1. 4H-SiC (space group P63mc), Ni on Si's site, in its lowest form at each charge: HSE06 (remark: not checked against measurements) lowest eigenvalue of the elastic dipole tensor in charge state -1, with the Fermi level at the VBM (positive for lattice expansion) 3.0 eV, second-largest principal value of the elastic dipole tensor Pij at q = -1 with the Fermi level at the valence band edge (positive sign for expansion) 3.0 eV, highest principal component of the elastic dipole tensor, P_max (charge state -1, Fermi level at the valence band maximum, positive for expansion of the host) 7.4 eV
2. α-GaN, interstitial Li atom, lowest-energy state along the hop path: HSE06 (remark: not checked against measurements) lowest eigenvalue of the elastic dipole tensor in charge state +1, with the Fermi level at the VBM (positive for lattice expansion) 4.3 eV, second-largest principal value of the elastic dipole tensor Pij at q = +1 with the Fermi level at the valence band edge (positive sign for expansion) 7.1 eV, highest principal component of the elastic dipole tensor, P_max (charge state +1, Fermi level at the valence band maximum, positive for expansion of the host) 7.1 eV
3. zinc-blende BN, defect pair of an interstitial H atom and an interstitial H atom, ground-state configuration in each charge state: r2SCAN (remark: the pair may not be bound; not checked against measurements) lowest eigenvalue of the elastic dipole tensor in charge state +2, with the Fermi level at the VBM (positive for lattice expansion) 11.3 eV, second-largest principal value of the elastic dipole tensor Pij at q = +2 with the Fermi level at the valence band edge (positive sign for expansion) 21.7 eV, highest principal component of the elastic dipole tensor, P_max (charge state +2, Fermi level at the valence band maximum, positive for expansion of the host) 28.4 eV
4. diamond cubic Si, defect pair of Ga on a lattice site and In on a lattice site, ground-state configuration in each charge state: DD-r²SCAN lowest eigenvalue of the elastic dipole tensor in charge state -1, with the Fermi level at the VBM (positive for lattice expansion) 3.6 eV, second-largest principal value of the elastic dipole tensor Pij at q = -1 with the Fermi level at the valence band edge (positive sign for expansion) 11.4 eV, highest principal component of the elastic dipole tensor, P_max (charge state -1, Fermi level at the valence band maximum, positive for expansion of the host) 11.4 eV
5. orthorhombic HfO₂ (space group Pca2₁), O vacancy, ground-state configuration in each charge state: HSE06 (remark: not checked against measurements) lowest eigenvalue of the elastic dipole tensor in charge state +2, with the Fermi level at the VBM (positive for lattice expansion) -5.7 eV, second-largest principal value of the elastic dipole tensor Pij at q = +2 with the Fermi level at the valence band edge (positive sign for expansion) 1.2 eV, highest principal component of the elastic dipole tensor, P_max (charge state +2, Fermi level at the valence band maximum, positive for expansion of the host) 8.4 eV
6. theta-Al2O3 (space group C2/m), F on O's site next to a vacancy of O, in the lowest form on its migration path: PBEsol (remark: not checked against measurements) lowest eigenvalue of the elastic dipole tensor in charge state +1, with the Fermi level at the VBM (positive for lattice expansion) -3.9 eV, second-largest principal value of the elastic dipole tensor Pij at q = +1 with the Fermi level at the valence band edge (positive sign for expansion) -1.2 eV, highest principal component of the elastic dipole tensor, P_max (charge state +1, Fermi level at the valence band maximum, positive for expansion of the host) 2.0 eV
7. fcc Ir (space group Fm3̄m), Si–vacancy pair, lowest-energy state along the hop path: RPBE (remark: the same calculation in PBEsol missed its lab check) lowest principal value of the force dipole tensor (positive when it dilates the crystal) -15.0 eV, P2, elastic dipole tensor eigenvalue with P1 ≤ P2 ≤ P3 (positive for expansion) -13.9 eV, maximum eigenvalue of the elastic dipole tensor Pij (positive = expansive) -13.7 eV
8. tetragonal GeO₂, Ni-on-Ge substitution, ground-state configuration in each charge state: DD-r²SCAN (remark: the supercell may bias an open shell's anisotropy; not checked against measurements) lowest eigenvalue of the elastic dipole tensor in charge state -2, with the Fermi level at the VBM (positive for lattice expansion) 7.0 eV, second-largest principal value of the elastic dipole tensor Pij at q = -2 with the Fermi level at the valence band edge (positive sign for expansion) 12.2 eV, highest principal component of the elastic dipole tensor, P_max (charge state -2, Fermi level at the valence band maximum, positive for expansion of the host) 14.8 eV
9. hexagonal close-packed Ti, Ga on a lattice site: PBEsol (remark: this method missed its lab check) lowest principal value of the force dipole tensor (positive when it dilates the crystal) -2.9 eV, P2, elastic dipole tensor eigenvalue with P1 ≤ P2 ≤ P3 (positive for expansion) -2.9 eV, maximum eigenvalue of the elastic dipole tensor Pij (positive = expansive) -1.9 eV
10. monoclinic ZrO₂ (space group P2₁/c), interstitial Ni atom, lowest-energy state along the hop path: PBEsol (remark: not checked against measurements) P_min (q = 0), lowest principal value of the elastic dipole tensor Pij (P > 0 for expansion) 3.8 eV, intermediate eigenvalue of the elastic dipole tensor in charge state 0 (positive for lattice expansion) 5.2 eV, maximum eigenvalue of the elastic dipole tensor Pij for q = 0 (positive = expansive) 11.5 eV
11. zincite (ZnO), interstitial K atom, lowest-energy state along the hop path: r2SCAN (remark: a rival form or path lies close; not checked against measurements) lowest eigenvalue of the elastic dipole tensor in charge state +1, with the Fermi level at the VBM (positive for lattice expansion) 15.9 eV, second-largest principal value of the elastic dipole tensor Pij at q = +1 with the Fermi level at the valence band edge (positive sign for expansion) 17.5 eV, highest principal component of the elastic dipole tensor, P_max (charge state +1, Fermi level at the valence band maximum, positive for expansion of the host) 24.2 eV
12. β-Ga₂O₃, Hg-on-Ga substitution, ground-state configuration in each charge state: DD-r²SCAN (remark: not checked against measurements) lowest eigenvalue of the elastic dipole tensor in charge state -1, with the Fermi level at the VBM (positive for lattice expansion) 14.1 eV, second-largest principal value of the elastic dipole tensor Pij at q = -1 with the Fermi level at the valence band edge (positive sign for expansion) 15.8 eV, highest principal component of the elastic dipole tensor, P_max (charge state -1, Fermi level at the valence band maximum, positive for expansion of the host) 20.6 eV